Computed values

rocksalt silver chloride (Fm$\bar{3}$m), (001) plane strained biaxially by +2%, remaining dimensions unchanged by r2SCAN+D3(BJ) => energy relative to the unstrained structure 5.291 meV atom⁻¹, average in-plane stress (tensile positive) 2.102 GPa
Fe$_{3}$Co$_{2}$Ni$_{7}$ (P$\bar{4}$m2), +2.4% (001) biaxial strain by MEAM (force field) => energy relative to the unstrained structure 10.12 meV atom⁻¹, average in-plane stress (tensile positive) 5.706 GPa
HfZr3Se8 (P-3m1), +1.6% biaxial strain in the (0001) plane by GFN1-xTB (tight binding) (remark: doubtful: it relaxed to a cell whose proportions differ from the given one's by over 8%) => energy relative to the unstrained structure 3.729 meV atom⁻¹, average in-plane stress (tensile positive) 1.456 GPa
TaNbO$_{5}$ (Pm), (001) plane strained biaxially by +2%, remaining dimensions unchanged by PET-MAD-S 1.6 (machine-learned potential) => energy relative to the unstrained structure 16.48 meV atom⁻¹, average in-plane stress (tensile positive) 9.271 GPa